Computed values

[DFT (r2SCAN)] Rb2NaAl6F21 (C2): size of the Na NMR quadrupolar coupling C_Q = 2.11 MHz, maximum sodium nuclear quadrupole resonance (NQR) frequency = 1.07 MHz
[DFT (r2SCAN)] tetragonal As1 Ni1 Pd1 (P4/nmm): size of the As NMR quadrupolar coupling C_Q = 36.3 MHz, maximum arsenic nuclear quadrupole resonance (NQR) frequency = 18.2 MHz
[DFT (r2SCAN)] CsNH2SO3 (P21/c): size of the N NMR quadrupolar coupling C_Q = 4.26 MHz, maximum nitrogen nuclear quadrupole resonance (NQR) frequency = 3.63 MHz, main component V_zz of the EFG tensor at S = 2.34 ×10²¹ V/m², S-site field-gradient asymmetry parameter = 0.27, size of the S NMR quadrupolar coupling C_Q = 3.92 MHz, maximum sulfur nuclear quadrupole resonance (NQR) frequency = 1.99 MHz
[DFT (r2SCAN)] cubic Mg1 O6 Ra1 Sr1 W1 (F-43m): size of the O NMR quadrupolar coupling C_Q = 0.912 MHz, maximum oxygen nuclear quadrupole resonance (NQR) frequency = 0.246 MHz
[DFT (r2SCAN)] orthorhombic Co2 In1 La1 (Pmma): size of the In NMR quadrupolar coupling C_Q = 75.0 MHz, maximum indium nuclear quadrupole resonance (NQR) frequency = 12.5 MHz
[r2SCAN+U+rVV10] trigonal Cl6 Cs2 Li1 V1 (P-3m1): size of the Li NMR quadrupolar coupling C_Q = 0.038 MHz, maximum lithium nuclear quadrupole resonance (NQR) frequency = 0.019 MHz, main component V_zz of the EFG tensor at V = 7.33 ×10²¹ V/m², V-site field-gradient asymmetry parameter = 0.53, size of the V NMR quadrupolar coupling C_Q = 9.22 MHz, maximum vanadium nuclear quadrupole resonance (NQR) frequency = 1.92 MHz
[DFT (r2SCAN)] cubic N1 Ti3 V3 (Fd-3m): size of the N NMR quadrupolar coupling C_Q = 0.093 MHz, maximum nitrogen nuclear quadrupole resonance (NQR) frequency = 0.070 MHz
[r2SCAN+rVV10] monoclinic C16H16N2O2S2 (C2/c): size of the N NMR quadrupolar coupling C_Q = 4.84 MHz, maximum nitrogen nuclear quadrupole resonance (NQR) frequency = 3.65 MHz, main component V_zz of the EFG tensor at S = -24.3 ×10²¹ V/m², S-site field-gradient asymmetry parameter = 0.82, size of the S NMR quadrupolar coupling C_Q = 40.8 MHz, maximum sulfur nuclear quadrupole resonance (NQR) frequency = 22.5 MHz